Computed values

We ran DFT-r2SCAN on platinum in an interstitial position in 4H-SiC (4H polytype, charge -2, atom: Pt with 3 C at 2.03 to 2.38 Å and 5 Si at 2.15 to 2.57 Å, part of the defect) and found that its ground-state partial charge on platinum from Bader analysis is -0.95 e.
When Pt migration by the interstitial mechanism in MoC in P-6m2 is calculated with DFT-r2SCAN, the Bader charge of Pt in the lowest-energy configuration is -0.63 e, the magnetic moment of the platinum atom in the minimum-energy configuration is 0 μ_B, the defect-induced volume change upon relaxation, lowest-energy state is 21.2 Å³, the nearest platinum-carbon separation in the lowest-energy state is 2.01 angstrom and the nearest platinum-molybdenum separation in the lowest-energy state is 2.36 angstrom.
We ran DFT-r2SCAN on an extra Pt atom in hydrogenated amorphous silicon nitride (SiN:H) with 20% H (charge +4, mean over cells' lowest sites) (remark: the glass is a bond-switching model; charge or spin leaves the guest in some cells; the guest binds to a flaw of the glass in some cells) and found that its Bader charge of Pt is 0.19 e and its M_tot is 0.0 μ_B.
We ran DFT-r2SCAN on interstitial Pt in amorphous Hf41Si11N48 (inserted into the largest voids, then relaxed, average over sites) (remark: a learned potential made the glass) and found that its QTAIM charge of Pt at the equilibrium position is -1.51 e, its Bader volume of Pt at rest is 26.0 Å³, its magnetic moment of Pt at its equilibrium site is 0 μ_B and its dNN of Pt at its relaxed site is 2.26 angstrom.
We ran DFT-r2SCAN on a platinum-for-titanium substitution in Ti2CN in I4_1/amd, tetragonal (alloy with an ordered atomic arrangement) and found that its Bader charge on Pt is 0.68 e, its local magnetic moment on Pt is 0 μ_B, its relaxation volume is 2.7 Å³, its shortest platinum-carbon distance is 2.10 angstrom and its shortest platinum-nitrogen distance is 2.15 angstrom.
When a surface Pt atom (bonded to 9 Pt, and to Cl of the adsorbate; level with the adsorbate-free surface's top heavy atom; one of 3 alike) beside reacted Si2Cl6 (split into Cl3Si (on Pt), Cl2Si (on Pt) and Cl (on Pt)) on uncovered (111) face of platinum (surface coverage 0.94 nm⁻²) is calculated with r²SCAN on r²SCAN+rVV10 geometries (remark: other products may be lower), the Bader effective charge of platinum in the ground state is 0.06 e, the final-state Bader charge of Pt, including the core-hole charge is 0.10 e and the max–min spread in initial-state Pt 4f7/2 chemical shifts among like atoms is 0.11 eV.